Simulation summary

| Compound | Space group | Case | Method | Remark | Result |
|---|---|---|---|---|---|
| TaZr2C2N | P3m1 | - | LDA | - | DOS within ~0.2 eV of EF 0.298 states/eV per atom |
| W2NiB2 | Immm | - | r2SCAN | - | DOS within ~0.2 eV of EF 0.289 states/eV per atom; orientationally averaged unscreened plasma frequency 3.514 eV; directionally averaged resistivity–mean free path product 17.24 10⁻¹⁶ Ω m² |
| ScAuGe | P63mc | -1.5% biaxial strain in the (0001) plane | PBEsol | doubtful | DOS within ~0.2 eV of EF 0.181 states/eV per atom |
| B11 TiAg | - | - | r2SCAN | - | DOS within ~0.2 eV of EF 0.422 states/eV per atom; orientationally averaged unscreened plasma frequency 4.402 eV; bare in-plane plasma frequency ωp,ab 4.800 eV; ħω_p,c 3.471 eV; directionally averaged resistivity–mean free path product 17.87 10⁻¹⁶ Ω m²; bulk resistivity × MFP, basal plane 16.64 10⁻¹⁶ Ω m² |
| YHg | Pm-3m | - | PBEsol | - | DOS within ~0.2 eV of EF 1.173 states/eV per atom; mean Fermi velocity ⟨vF⟩ 3.191 10⁵ m/s; Hill-averaged shear modulus GH 28.45 GPa; aggregate Young's modulus Y (VRH) 75.68 GPa; C11 97.24 GPa; C12 62.60 GPa |
| Heusler ScPd2Sn | - | - | vdW-DF2 | - | DOS within ~0.2 eV of EF 0.593 states/eV per atom; mean Fermi velocity ⟨vF⟩ 4.756 10⁵ m/s |
| Ti2VC2N | I4mm | - | PW91 | - | DOS within ~0.2 eV of EF 0.429 states/eV per atom |
| A15 V3Ge | - | - | MS2 | - | DOS within ~0.2 eV of EF 1.365 states/eV per atom |
| TaSiC2 | P3m1 | - | r2SCAN+D3(BJ)-ATM | - | DOS within ~0.2 eV of EF 0.248 states/eV per atom |
| AlB2-type ZrB2 | - | - | LDA | - | DOS within ~0.2 eV of EF 0.098 states/eV per atom |
| AuIn2 | Fm-3m | - | RPBE | - | DOS within ~0.2 eV of EF 0.361 states/eV per atom; mean Fermi velocity ⟨vF⟩ 11.77 10⁵ m/s |
| ε-ZrH2 | I4/mmm | - | PBEsol | - | DOS within ~0.2 eV of EF 0.196 states/eV per atom; mean Fermi velocity ⟨vF⟩ 4.738 10⁵ m/s; aggregate Young's modulus Y (VRH) 92.82 GPa; C11 242.3 GPa; C12 98.16 GPa; C13 114.9 GPa |
| HfTiCN | P4/mmm | same cell size and shape as HfZrCN | LDA | - | DOS within ~0.2 eV of EF 0.328 states/eV per atom; mean Fermi velocity ⟨vF⟩ 6.146 10⁵ m/s |
| delta-TiH2 | Fm-3m | +2% biaxial strain in the (001) plane | PBE | - | DOS within ~0.2 eV of EF 0.455 states/eV per atom; orientationally averaged unscreened plasma frequency 2.999 eV; bare in-plane plasma frequency ωp,ab 2.958 eV; ħω_p,c 3.078 eV; directionally averaged resistivity–mean free path product 14.76 10⁻¹⁶ Ω m²; bulk resistivity × MFP, basal plane 15.19 10⁻¹⁶ Ω m² |
| CrB-type TaB | - | - | PBEsol | - | DOS within ~0.2 eV of EF 0.207 states/eV per atom; mean Fermi velocity ⟨vF⟩ 6.642 10⁵ m/s; orientationally averaged unscreened plasma frequency 5.166 eV; directionally averaged resistivity–mean free path product 13.84 10⁻¹⁶ Ω m² |
| antifluorite Mg2Sn | - | (001) plane strained biaxially by +3% | WC+SOC | - | DOS within ~0.2 eV of EF 0.108 states/eV per atom |